| Crystal | Symmetry | Functional | Hydrogenic donor ionization energy ED [meV] | Orbit radius of a donor electron in the hydrogenic model [Å] | ε_static (point-charge screening) |
|---|---|---|---|---|---|
| Cd2TeSe | P-4m2 | r²SCAN+rVV10 | 11.5 | 60.0 | 10.4 |